## Cu1 F1 P1 Sn1 (P4/mmm, No. 123)
r2SCAN meta-GGA results
calculated band gap E_g: 0.0 eV

## Sb2 Se2 Te1, sheet, +3% biaxial strain in its plane
DFT (PBE) results
electron affinity: 5.2 eV

## europium palladium germanide EuPd2Ge2 (P4/nmm, No. 129), -1.5% biaxial strain in the (110) plane
PET-OMat-S (machine-learned potential) results
E(ε) − E(0): 2.085 meV per atom
average in-plane stress (σ_xx + σ_yy)/2 (tensile > 0): -1.055 GPa

## vanadium disulfide, sheet
HSEsol results
highest spin moment of any atom: 1.135 μB

## In4 S1 Se2 Te1 (P3m1, No. 156)
PBE+D3(BJ) results
volume: 30 Å3/atom

## VPtSSe3 (P3m1)
PBE+D3(BJ) results
net magnetic moment μ: 0.2 Bohr magnetons per atom

## intermetallic YRu3GaBi (P-6m2, No. 187)
r2SCAN meta-GGA results
remark: doubtful
spin polarization P close to the Fermi level: -41.58 %

## C2 N3 Nb3 Zr2 (I4mm, No. 107), +3% biaxial strain in the (100) plane
PET-MAD-S 1.6 (machine-learned potential) results
E(ε) − E(0): 26.78 meV per atom
average in-plane stress (σ_xx + σ_yy)/2 (tensile > 0): 12.16 GPa